Relaxed structures from a DFT study of As on Ge's site at the perfect screw dislocation in Ge (Fd-3m)

They can include metastable forms and reference structures, such as a clean host or a free molecule. Learned potentials proposed many of the starting structures, and made any amorphous part.

The defect in the dipole's cell (AsGe575, charge +1), relaxed in r2SCAN:
576
Lattice="21.2816 -19.7002 2.0054 20.7081 19.7002 -2.014 0 0 16.0607" pbc="T T T"
Ge 30.174 10.253 -1.005
Ge 27.838 9.484 -0.774
Ge 13.867 6.904 -0.659
Ge 13.872 9.362 -0.724
Ge 25.524 6.204 -0.56
Ge 16.189 10.207 -0.583
Ge 23.174 10.287 -0.567
Ge 25.488 13.591 -0.606
Ge 18.552 6.14 -0.489
Ge 20.865 6.986 -0.479
Ge 20.857 9.445 -0.523
Ge 16.188 12.667 -0.548
Ge 23.167 12.749 -0.514
Ge 18.502 13.508 -0.471
Ge 18.583 3.683 -0.344
Ge 18.478 15.966 -0.335
Ge 20.783 16.822 -0.312
Ge 20.718 19.277 -0.055
Ge 14.19 -0.474 0.05
Ge 16.447 0.381 -0.033
Ge 40.813 0.404 0.004
Ge 5.838 0.47 0.085
Ge 30.08 0.563 0.284
Ge 25.747 -3.676 0.403
Ge 14.115 -2.938 0.374
Ge 5.715 2.919 0.374
Ge 36.079 3.626 0.399
Ge 33.764 2.759 0.522
Ge 28.063 -2.833 0.577
Ge 8.047 3.669 0.63
Ge 11.827 -6.296 0.747
Ge 11.836 -3.876 0.668
Ge 8.046 6.148 0.733
Ge 30.464 -6.972 0.872
Ge 31.352 6.969 0.877
Ge 10.36 9.419 1.012
Ge 31.357 9.432 0.951
Ge 9.473 -6.986 1.084
Ge 10.36 6.951 1.092
Ge 32.778 -6.171 1.231
Ge 28.992 6.284 1.215
Ge 12.697 10.192 1.237
Ge 32.779 -3.692 1.333
Ge 29.012 3.858 1.292
Ge 26.677 10.291 1.286
Ge 26.675 12.76 1.348
Ge 7.064 -2.775 1.439
Ge 12.752 2.799 1.405
Ge 15.05 6.108 1.398
Ge 17.362 9.403 1.442
Ge 24.35 9.476 1.423
Ge 15.014 13.483 1.447
Ge 22.038 6.174 1.537
Ge 17.369 6.944 1.492
Ge 24.354 7.015 1.456
Ge 19.678 10.245 1.485
Ge 19.669 12.703 1.53
Ge 21.983 13.546 1.519
Ge 4.75 -3.641 1.563
Ge 35.11 -2.938 1.589
Ge 26.702 2.98 1.584
Ge 15.07 3.647 1.55
Ge 10.755 -0.567 1.674
Ge 19.755 2.859 1.7
Ge 22.059 3.714 1.675
Ge 21.95 16.003 1.664
Ge 34.982 -0.49 1.878
As 26.644 0.473 1.921
Ge 17.539 -0.455 2.036
Ge 24.352 -0.413 1.987
Ge 2.292 0.438 1.988
Ge 12.972 0.371 1.964
Ge 19.839 0.406 1.982
Ge 37.302 0.375 1.986
Ge 6.974 -0.341 2.116
Ge 20.041 -16.841 2.275
Ge 22.346 -15.986 2.297
Ge 22.234 -3.694 2.304
Ge 17.593 -2.911 2.278
Ge 22.321 -13.528 2.434
Ge 19.956 -6.998 2.439
Ge 22.273 -6.155 2.45
Ge 15.285 -3.756 2.383
Ge 24.555 -2.862 2.35
Ge 37.258 2.823 2.356
Ge 4.544 3.739 2.388
Ge 17.659 -12.764 2.476
Ge 24.636 -12.688 2.511
Ge 17.649 -10.302 2.528
Ge 24.633 -10.227 2.545
Ge 19.968 -9.46 2.484
Ge 15.3 -6.213 2.523
Ge 15.338 -13.606 2.568
Ge 26.955 -6.928 2.622
Ge 10.625 -2.893 2.614
Ge 12.985 -9.499 2.736
Ge 26.95 -9.387 2.687
Ge 12.987 -7.047 2.741
Ge 29.318 -3.665 2.705
Ge 32.556 3.645 2.661
Ge 29.293 -6.138 2.817
Ge 9.2 3.006 2.764
Ge 32.547 6.113 2.805
Ge 30.126 0.608 2.91
Ge 9.103 0.596 3.049
Ge 30.176 10.267 3.018
Ge 33.983 -7.055 3.236
Ge 8.299 -6.129 3.163
Ge 30.204 3.014 3.225
Ge 11.549 6.114 3.171
Ge 8.315 -3.655 3.283
Ge 11.552 3.643 3.315
Ge 27.847 7.022 3.29
Ge 13.864 9.399 3.3
Ge 27.845 9.483 3.273
Ge 31.625 -2.898 3.363
Ge 13.872 6.933 3.364
Ge 16.189 10.215 3.434
Ge 23.171 10.278 3.446
Ge 25.484 13.578 3.396
Ge 18.544 6.132 3.524
Ge 25.526 6.203 3.456
Ge 20.86 6.979 3.533
Ge 20.853 9.438 3.489
Ge 16.181 12.673 3.467
Ge 23.165 12.738 3.497
Ge 18.496 13.516 3.546
Ge 36.283 -3.759 3.592
Ge 3.545 -2.838 3.632
Ge 16.261 2.819 3.617
Ge 25.528 3.74 3.61
Ge 38.59 -2.913 3.695
Ge 23.223 2.898 3.707
Ge 18.572 3.673 3.669
Ge 18.471 15.976 3.685
Ge 20.777 16.826 3.708
Ge 38.535 -0.455 3.936
Ge 28.025 -0.335 3.91
Ge 3.379 -0.394 3.986
Ge 21.008 -0.424 4.015
Ge 16.309 0.372 3.989
Ge 23.294 0.448 4
Ge 33.962 0.372 4.013
Ge 40.837 0.401 3.99
Ge 20.694 19.279 3.989
Ge 13.99 -0.49 4.099
Ge 5.637 0.458 4.067
Ge 23.522 -16.809 4.277
Ge 18.864 -16.028 4.318
Ge 18.762 -3.732 4.303
Ge 21.069 -2.878 4.281
Ge 31.749 -0.578 4.309
Ge 18.79 -6.19 4.44
Ge 25.743 -3.65 4.434
Ge 14.112 -2.938 4.388
Ge 5.713 2.921 4.391
Ge 36.07 3.645 4.429
Ge 18.834 -13.568 4.462
Ge 25.807 -13.505 4.521
Ge 21.15 -12.722 4.452
Ge 21.14 -10.261 4.495
Ge 23.46 -9.42 4.537
Ge 16.475 -7.03 4.518
Ge 23.452 -6.957 4.485
Ge 14.169 -12.787 4.625
Ge 16.48 -9.489 4.552
Ge 25.773 -6.119 4.583
Ge 11.779 -3.688 4.644
Ge 28.062 -2.801 4.552
Ge 33.751 2.8 4.575
Ge 28.129 -12.69 4.696
Ge 14.165 -10.331 4.693
Ge 28.13 -10.233 4.711
Ge 11.782 -6.167 4.749
Ge 7.992 3.858 4.686
Ge 8.001 6.278 4.765
Ge 30.469 -6.99 4.896
Ge 31.36 6.954 4.883
Ge 30.458 -9.451 4.967
Ge 10.365 9.427 5.029
Ge 31.357 9.421 4.961
Ge 9.466 -6.966 5.11
Ge 10.356 6.966 5.101
Ge 32.823 -6.301 5.23
Ge 29.045 6.156 5.246
Ge 32.834 -3.882 5.31
Ge 12.693 10.21 5.284
Ge 26.659 10.316 5.3
Ge 7.075 -2.817 5.42
Ge 29.047 3.677 5.357
Ge 15.049 6.092 5.411
Ge 24.346 9.47 5.437
Ge 26.658 12.772 5.367
Ge 12.763 2.761 5.452
Ge 17.368 6.938 5.508
Ge 24.348 7.008 5.473
Ge 17.362 9.4 5.456
Ge 19.681 10.243 5.498
Ge 19.673 12.704 5.541
Ge 15.016 13.484 5.472
Ge 21.99 13.549 5.53
Ge 4.756 -3.662 5.564
Ge 35.112 -2.941 5.602
Ge 26.715 2.929 5.614
Ge 15.079 3.624 5.57
Ge 22.032 6.174 5.55
Ge 9.072 0.55 5.69
Ge 19.749 2.859 5.712
Ge 22.053 3.717 5.693
Ge 21.961 16.01 5.675
Ge 35.184 -0.478 5.925
Ge 26.813 0.483 5.908
Ge 17.539 -0.457 5.998
Ge 6.857 -0.388 5.98
Ge 24.505 -0.398 6.01
Ge 19.823 0.405 5.968
Ge 37.442 0.375 6.006
Ge 12.854 0.326 6.128
Ge 2.287 0.435 6.056
Ge 20.047 -16.845 6.284
Ge 22.353 -15.996 6.308
Ge 22.243 -3.693 6.325
Ge 17.587 -2.911 6.284
Ge 22.327 -13.536 6.447
Ge 15.282 -3.76 6.401
Ge 24.555 -2.843 6.381
Ge 37.279 2.819 6.361
Ge 4.541 3.739 6.401
Ge 17.659 -12.756 6.495
Ge 24.642 -12.694 6.526
Ge 17.65 -10.296 6.546
Ge 19.969 -9.455 6.503
Ge 19.958 -6.996 6.459
Ge 15.301 -6.218 6.53
Ge 22.275 -6.153 6.468
Ge 15.34 -13.595 6.597
Ge 24.632 -10.235 6.56
Ge 26.95 -6.956 6.632
Ge 9.202 2.874 6.632
Ge 12.98 -9.496 6.719
Ge 26.958 -9.422 6.695
Ge 12.979 -7.035 6.705
Ge 29.276 -3.669 6.694
Ge 32.512 3.641 6.711
Ge 29.274 -6.141 6.825
Ge 10.627 -3.021 6.778
Ge 32.526 6.116 6.83
Ge 31.721 -0.617 6.954
Ge 30.174 10.254 7.027
Ge 10.726 -0.612 7.063
Ge 8.279 -6.126 7.189
Ge 31.627 -3.027 7.232
Ge 11.528 6.11 7.179
Ge 33.977 -7.033 7.304
Ge 8.276 -3.657 7.332
Ge 11.512 3.636 7.299
Ge 27.835 7.033 7.252
Ge 13.872 9.362 7.308
Ge 27.839 9.483 7.257
Ge 30.203 2.878 7.383
Ge 13.867 6.904 7.372
Ge 16.188 10.207 7.448
Ge 25.488 13.59 7.424
Ge 18.553 6.14 7.541
Ge 25.523 6.199 7.469
Ge 20.857 9.444 7.507
Ge 23.176 10.285 7.462
Ge 16.188 12.667 7.483
Ge 23.168 12.747 7.515
Ge 36.28 -3.76 7.605
Ge 3.567 -2.841 7.638
Ge 16.28 2.826 7.643
Ge 25.531 3.743 7.614
Ge 20.867 6.985 7.552
Ge 18.502 13.508 7.559
Ge 38.583 -2.91 7.722
Ge 23.226 2.894 7.714
Ge 18.584 3.682 7.688
Ge 18.477 15.966 7.696
Ge 20.783 16.821 7.718
Ge 33.852 0.324 7.878
Ge 38.53 -0.458 8.004
Ge 3.519 -0.393 8.008
Ge 20.978 -0.424 8.01
Ge 27.857 -0.393 8.033
Ge 16.45 0.381 7.996
Ge 23.277 0.439 7.96
Ge 40.812 0.404 8.034
Ge 20.717 19.277 7.976
Ge 14.192 -0.474 8.078
Ge 5.838 0.471 8.116
Ge 23.515 -16.807 8.303
Ge 18.875 -16.022 8.328
Ge 18.754 -3.728 8.314
Ge 21.059 -2.877 8.291
Ge 30.07 0.552 8.322
Ge 25.75 -3.669 8.446
Ge 14.116 -2.938 8.403
Ge 5.715 2.919 8.405
Ge 36.077 3.625 8.429
Ge 18.841 -13.565 8.473
Ge 25.809 -13.503 8.546
Ge 21.154 -12.722 8.462
Ge 21.142 -10.264 8.508
Ge 16.465 -7.03 8.535
Ge 23.45 -6.965 8.5
Ge 18.78 -6.188 8.454
Ge 14.151 -12.774 8.645
Ge 16.474 -9.49 8.569
Ge 23.46 -9.424 8.551
Ge 25.77 -6.131 8.595
Ge 28.066 -2.821 8.594
Ge 33.762 2.758 8.553
Ge 14.147 -10.306 8.706
Ge 11.836 -3.875 8.698
Ge 8.048 3.67 8.661
Ge 28.123 -12.667 8.763
Ge 28.126 -10.214 8.757
Ge 11.827 -6.295 8.777
Ge 8.046 6.149 8.764
Ge 30.464 -6.974 8.906
Ge 31.353 6.974 8.908
Ge 30.462 -9.441 8.984
Ge 10.359 9.422 9.044
Ge 31.36 9.435 8.982
Ge 9.473 -6.986 9.114
Ge 10.36 6.953 9.123
Ge 28.999 6.283 9.245
Ge 32.777 -6.17 9.262
Ge 28.988 3.863 9.325
Ge 12.697 10.193 9.268
Ge 26.678 10.291 9.316
Ge 32.779 -3.691 9.366
Ge 12.753 2.799 9.435
Ge 15.051 6.108 9.429
Ge 26.675 12.76 9.378
Ge 7.064 -2.775 9.469
Ge 17.37 6.943 9.522
Ge 24.355 7.016 9.486
Ge 17.362 9.403 9.472
Ge 24.351 9.475 9.453
Ge 19.679 10.244 9.514
Ge 15.013 13.483 9.478
Ge 21.983 13.544 9.549
Ge 4.75 -3.642 9.593
Ge 35.111 -2.939 9.62
Ge 26.71 2.923 9.618
Ge 15.071 3.646 9.581
Ge 22.04 6.171 9.567
Ge 19.669 12.703 9.56
Ge 10.757 -0.567 9.705
Ge 19.758 2.858 9.731
Ge 22.062 3.711 9.706
Ge 21.95 16.002 9.694
Ge 34.987 -0.491 9.908
Ge 26.63 0.46 9.945
Ge 24.375 -0.401 10.023
Ge 2.291 0.438 10.019
Ge 12.974 0.371 9.994
Ge 19.839 0.404 10.011
Ge 37.305 0.375 10.016
Ge 17.54 -0.454 10.066
Ge 6.974 -0.341 10.146
Ge 20.041 -16.841 10.305
Ge 22.346 -15.986 10.328
Ge 22.233 -3.703 10.334
Ge 17.594 -2.911 10.308
Ge 15.286 -3.756 10.413
Ge 24.537 -2.847 10.379
Ge 37.258 2.823 10.385
Ge 4.544 3.739 10.418
Ge 22.321 -13.528 10.464
Ge 17.658 -12.766 10.506
Ge 24.635 -12.688 10.541
Ge 19.965 -9.463 10.515
Ge 19.952 -7.003 10.47
Ge 22.267 -6.16 10.48
Ge 15.337 -13.607 10.599
Ge 17.647 -10.305 10.559
Ge 24.633 -10.227 10.575
Ge 15.301 -6.212 10.553
Ge 10.626 -2.893 10.645
Ge 26.95 -9.384 10.717
Ge 26.955 -6.926 10.652
Ge 29.313 -3.656 10.729
Ge 32.551 3.643 10.69
Ge 12.987 -9.496 10.766
Ge 12.988 -7.046 10.772
Ge 29.292 -6.13 10.847
Ge 9.201 3.006 10.795
Ge 32.547 6.111 10.833
Ge 30.098 0.597 10.963
Ge 30.176 10.268 11.047
Ge 9.104 0.596 11.078
Ge 8.3 -6.129 11.193
Ge 30.2 3.006 11.242
Ge 11.549 6.114 11.201
Ge 33.982 -7.054 11.268
Ge 8.316 -3.654 11.313
Ge 11.553 3.643 11.346
Ge 27.845 7.023 11.316
Ge 13.865 9.399 11.33
Ge 27.846 9.484 11.303
Ge 31.623 -2.893 11.393
Ge 13.872 6.933 11.394
Ge 25.484 13.578 11.426
Ge 25.523 6.206 11.49
Ge 20.854 9.437 11.519
Ge 16.19 10.215 11.464
Ge 23.172 10.277 11.476
Ge 16.182 12.673 11.498
Ge 23.166 12.738 11.528
Ge 36.283 -3.759 11.623
Ge 16.262 2.818 11.648
Ge 25.534 3.749 11.613
Ge 18.545 6.132 11.555
Ge 20.86 6.979 11.562
Ge 18.496 13.516 11.576
Ge 38.59 -2.913 11.726
Ge 3.545 -2.838 11.662
Ge 23.233 2.895 11.735
Ge 18.573 3.672 11.698
Ge 18.471 15.976 11.716
Ge 20.777 16.825 11.739
Ge 27.971 -0.348 11.898
Ge 38.535 -0.455 11.968
Ge 3.379 -0.394 12.016
Ge 21.001 -0.424 12.05
Ge 16.312 0.372 12.02
Ge 23.281 0.441 12.012
Ge 33.969 0.371 12.042
Ge 40.836 0.401 12.021
Ge 20.694 19.279 12.019
Ge 13.992 -0.49 12.13
Ge 5.637 0.458 12.097
Ge 23.522 -16.809 12.307
Ge 18.864 -16.028 12.349
Ge 18.761 -3.734 12.333
Ge 21.066 -2.879 12.308
Ge 31.754 -0.569 12.327
Ge 14.113 -2.938 12.418
Ge 5.713 2.921 12.422
Ge 18.833 -13.568 12.492
Ge 21.15 -12.723 12.482
Ge 21.14 -10.262 12.525
Ge 16.474 -7.03 12.548
Ge 23.451 -6.958 12.513
Ge 18.788 -6.191 12.47
Ge 25.742 -3.647 12.45
Ge 36.071 3.646 12.458
Ge 25.808 -13.504 12.552
Ge 16.48 -9.49 12.582
Ge 23.459 -9.421 12.567
Ge 25.77 -6.114 12.611
Ge 28.057 -2.781 12.572
Ge 33.753 2.799 12.599
Ge 14.168 -12.787 12.655
Ge 28.129 -12.689 12.727
Ge 14.165 -10.331 12.723
Ge 28.129 -10.232 12.741
Ge 11.78 -3.687 12.675
Ge 7.992 3.858 12.717
Ge 11.782 -6.166 12.779
Ge 8.001 6.278 12.794
Ge 30.465 -6.981 12.928
Ge 31.36 6.954 12.911
Ge 30.456 -9.444 12.999
Ge 31.357 9.421 12.99
Ge 9.467 -6.966 13.141
Ge 10.356 6.967 13.131
Ge 10.365 9.428 13.058
Ge 32.822 -6.298 13.261
Ge 32.833 -3.879 13.338
Ge 29.044 6.157 13.271
Ge 12.693 10.211 13.314
Ge 26.659 10.316 13.329
Ge 29.046 3.678 13.371
Ge 15.049 6.091 13.441
Ge 26.658 12.772 13.398
Ge 7.075 -2.817 13.451
Ge 12.763 2.76 13.482
Ge 17.368 6.938 13.538
Ge 24.345 7.013 13.502
Ge 17.362 9.4 13.486
Ge 24.344 9.473 13.471
Ge 19.681 10.243 13.528
Ge 15.016 13.484 13.503
Ge 4.756 -3.662 13.594
Ge 35.111 -2.941 13.633
Ge 26.712 2.93 13.621
Ge 15.079 3.624 13.599
Ge 22.031 6.176 13.58
Ge 19.674 12.703 13.571
Ge 21.99 13.549 13.561
Ge 9.072 0.55 13.72
Ge 19.749 2.86 13.742
Ge 22.052 3.718 13.711
Ge 21.961 16.01 13.705
Ge 26.81 0.483 13.913
Ge 17.538 -0.457 14.035
Ge 35.185 -0.478 13.957
Ge 6.857 -0.389 14.01
Ge 24.505 -0.399 14.021
Ge 19.823 0.405 14.001
Ge 37.443 0.375 14.039
Ge 2.287 0.435 14.087
Ge 12.855 0.325 14.158
Ge 20.048 -16.845 14.315
Ge 22.353 -15.996 14.338
Ge 17.587 -2.911 14.314
Ge 15.282 -3.761 14.432
Ge 22.242 -3.694 14.351
Ge 24.554 -2.844 14.399
Ge 37.28 2.819 14.39
Ge 4.541 3.738 14.431
Ge 22.327 -13.536 14.477
Ge 17.66 -12.756 14.525
Ge 19.969 -9.456 14.533
Ge 19.958 -6.997 14.489
Ge 22.274 -6.153 14.497
Ge 15.341 -13.594 14.626
Ge 24.642 -12.694 14.556
Ge 17.651 -10.296 14.576
Ge 24.632 -10.235 14.589
Ge 15.301 -6.218 14.56
Ge 12.98 -9.496 14.749
Ge 26.958 -9.421 14.724
Ge 12.979 -7.035 14.736
Ge 26.949 -6.955 14.657
Ge 29.271 -3.652 14.712
Ge 9.201 2.873 14.662
Ge 32.519 3.642 14.736
Ge 10.627 -3.021 14.808
Ge 29.268 -6.128 14.858
Ge 32.526 6.116 14.858
Ge 31.722 -0.619 14.968
Ge 10.726 -0.612 15.093
Ge 8.279 -6.126 15.219
Ge 11.529 6.109 15.208
Ge 33.977 -7.032 15.334
Ge 31.625 -3.027 15.262
Ge 11.512 3.635 15.329
Ge 27.836 7.033 15.278
Ge 8.276 -3.656 15.363
Ge 30.207 2.883 15.396
Ge 36.28 -3.759 15.636
Ge 25.521 3.741 15.614
Ge 3.567 -2.842 15.668
Ge 16.279 2.826 15.674
Ge 23.216 2.902 15.74
Ge 38.584 -2.911 15.752
Ge 33.848 0.325 15.908
Ge 38.531 -0.458 16.036
Ge 3.52 -0.393 16.038
Ge 20.982 -0.425 16.046
Ge 27.87 -0.403 16.041
Ge 23.285 0.446 15.967
Ge 23.515 -16.807 16.333
Ge 18.753 -3.727 16.345
Ge 21.061 -2.878 16.319
Ge 18.875 -16.022 16.359
Ge 18.841 -13.565 16.504
Ge 21.155 -12.722 16.493
Ge 21.143 -10.263 16.538
Ge 23.449 -6.964 16.529
Ge 18.781 -6.187 16.485
Ge 25.81 -13.503 16.576
Ge 16.474 -9.489 16.599
Ge 23.46 -9.424 16.581
Ge 16.465 -7.03 16.565
Ge 25.771 -6.137 16.624
Ge 14.152 -12.774 16.675
Ge 14.147 -10.306 16.736
Ge 28.123 -12.668 16.793
Ge 28.126 -10.214 16.786
Ge 30.462 -9.441 17.013
